Calculated properties

ordered AlP0.25As0.75 (#25), -4.5% axial strain along [001] at fixed cross-section by HSE -> calculated direct band gap 1.754 eV
CaIrRuSn2 (#119) by HSE -> bulk modulus 102 GPa
Cs3Li2I5 (Imm2) by GGA-PBEsol -> ε_s 8
cadmium hafnate (CdHfO3) (#148) by SevenNet-0 (machine-learned potential) -> volume 14 Å3/atom